Calculated properties

Within PBEsol, CaTiO3 in the perovskite structure with 1 vacant Ca site and 1 vacant O site for every 8 formula units (most stable configuration found, fully relaxed cell) (remark: not checked against measurements) is found to have an energy relative to 0.875 perovskite CaTiO3 + 0.125 rutile TiO2 of 260.7 meV per formula unit.